When the initial uptake of bis(cyclopentadienyl)dihydridomolybdenum with no inhibitor on bare Mo(110) surface relative to amorphous SiO₂ with 4.1 OH nm⁻² (partial pressure of the precursor: 10 Pa) is calculated with transition-state theory on optB88-vdW//r2SCAN+rVV10 (no better than guessing on published processes) (remark: r2SCAN+rVV10 missed its lab check on sticking probabilities; first steps on ideal surfaces, not a film's selectivity; one patch of a glass that a learned potential made; the limits are for a further step that takes 1 s or no time; the slab has a lower form; this approach missed its lab check on selectivity; uptake on Mo(110) may be too high; uptake on SiO2 may be too high), the lower limit of log10 of the uptake rate on Mo(110) over that on SiO2 (150 °C) is 0.0, the lower limit of log10 of the uptake rate on Mo(110) over that on SiO2 (250 °C) is 1.1, the upper limit of log10 of the uptake rate on Mo(110) over that on SiO2 (150 °C) is 2.9 and the upper limit of log10 of the uptake rate on Mo(110) over that on SiO2 (250 °C) is 3.2.